Crystal	Symmetry	System	Functional	Separation of the neighboring copper atoms pulled apart most under tensile loading to 0% strain [angstrom]	Separation of the neighboring copper atoms pulled apart most under tensile loading to 1.2% strain [angstrom]	Separation of the neighboring copper atoms pulled apart most under tensile loading to 3% strain [angstrom]	Separation of the neighboring copper atoms pulled apart most under tensile loading to 6% strain [angstrom]	Separation of the neighboring copper atoms pulled apart most under tensile loading to 9% strain [angstrom]	Separation of the neighboring copper atoms pulled apart most under tensile loading to 12% strain [angstrom]
cubic Cu	Fm-3m, #225	under uniaxial strain perpendicular to (111), in-plane lattice parameters fixed	DFT (r2SCAN)	2.527	2.547	2.577	2.629	2.680	2.733